Calculated properties

ωB97X-D3(BJ) run on reaction of VOCl₃ with CH₃OH to form VO(CH₃O)Cl₂ and HCl in the gas phase finished: reaction entropy at 298 K and 1 bar = -11.4 J/(mol K), zero-point contribution to the reaction enthalpy = -9.5 kJ/mol
ωB97X-D3(BJ) run on reaction of Rh(C5H7O2)(cod) with BCl₃ in the gas phase to give Rh(cod)Cl and BCl₂OC(CH₃)(CHC(CH₃)(O)), acac: acetylacetonate, cod: 1,5-cyclooctadiene finished: reaction entropy at 298 K and 1 bar = 18.5 J/(mol K), zero-point contribution to the reaction enthalpy = 2.9 kJ/mol
ωB97X-D3(BJ) run on ligand exchange between MoF₆ and SiH₃N(CH₃)₂ to give Mo(N(CH₃)₂)F₅ and SiH₃F in the gas phase finished: reaction entropy at 298 K and 1 bar = 12.1 J/(mol K)
ωB97X-D3(BJ) run on vapor-phase conversion of MoH(O)₂I and SiH₄ into MoH₂(O)₂ and SiH₃I by exchange of ligands finished: reaction entropy at 298 K and 1 bar = 6.8 J/(mol K), zero-point contribution to the reaction enthalpy = 0.6 kJ/mol
ωB97X-D3(BJ) run on gas-phase ligand exchange MoO2(acac)2 + Al(CH3)2Cl → MoO2(acac)Cl + Al(acac)(CH3)2, acac: acetylacetonate finished: reaction entropy at 298 K and 1 bar = 5.3 J/(mol K), zero-point contribution to the reaction enthalpy = 1.3 kJ/mol
ωB97X-D3(BJ) run on vapor-phase conversion of BHBr₂ and SiH₄ into BH₂Br and SiH₃Br by exchange of ligands finished: reaction entropy at 298 K and 1 bar = 12.5 J/(mol K), zero-point contribution to the reaction enthalpy = 3.5 kJ/mol
ωB97X-D3(BJ) run on reaction of SiHClF₂ with HF to form SiHF₃ and HCl in the gas phase finished: reaction entropy at 298 K and 1 bar = -8.0 J/(mol K), zero-point contribution to the reaction enthalpy = -3.3 kJ/mol
ωB97X-D3(BJ) run on the gas-phase ligand exchange Ta((CH3)3CN)(N(CH3)2)3 + SiH2Cl2 → TaH((CH3)3CN)(N(CH3)2)2 + SiHCl2N(CH3)2 finished: reaction entropy at 298 K and 1 bar = 34.6 J/(mol K), zero-point contribution to the reaction enthalpy = -0.8 kJ/mol